Computed values

| compound | symmetry | system | method | DOS within ~0.4 eV of EF [states/eV per atom] |
|---|---|---|---|---|
| Sr₂Ir₃AgGe₄ | C222 | neutral Ge monovacancy (VGe) (site 1 of 3), 30-atom supercell | r2SCAN | 0.552 |